Simulation summary

With PBEsol on r2SCAN+rVV10 geometries, we obtain for anatase TiO2 with 4 Sc for Ti and 2 O vacancies in 8 formula units (lowest arrangement found, stress-free, space group C2/m, the ideal anatase cell's axes a ≤ b) (remark: not checked against measurements; the anatase cell is partly reconstructed) a mean Born effective charge of Sc along a of 4.09 e, a mean Born effective charge of Sc along b of 4.00 e, a mean Born effective charge of Sc along c of 4.11 e, a mean Born effective charge of Ti along a of 4.34 e, a mean Born effective charge of Ti along b of 4.91 e and a mean Born effective charge of Ti along c of 5.33 e.